Calculated properties

PBEsol run on ordered Si0.5Sn0.5 (P1, no. 1), antimony-for-tin substitution (next to 2 Si and 2 Sn), 1 out of 16 finished: density of states within about 0.4 eV of the Fermi level = 0.197 states/eV per atom
HSE06 run on NbWSi2C4 (P3m1) finished: computed band gap = 0.0 eV
HSEsol run on HgSe (Pmmn) finished: computed band gap = 0.3 eV [expt.: HgSe (F-43m): band gap 0.0 eV (zero-gap material)]
r2SCAN run on SnSi4C (Imm2, no. 44), (100) surface plane, slab thickness = 3.6 Å finished: mean distance to the nearest neighbour = 2.083 Å, distance between the film's outermost nuclei = 4.419 Å, shortest distance between two atoms = 1.772 Å
HSE06 run on HfTa2Nb2 (R-3m), (11-20) surface, 11.7 Å film finished: density of states within about 0.2 eV of the Fermi level = 1.147 states/eV per atom
LDA run on ordered In0.5Al0.5Se (C2/c, no. 15), (010) surface plane, slab thickness = 12.1 Å finished: computed smallest direct gap = 0.777 eV
r2SCAN run on La3In2Ga2 (C2/m, no. 12), (010) surface plane, slab thickness = 4.1 Å finished: work function = 2.5 eV
PBEsol run on BaLa2Se3 (P-3m1, no. 164), (10-10) surface plane, slab thickness = 15.0 Å finished: density of states within about 0.2 eV of the Fermi level = 0.631 states/eV per atom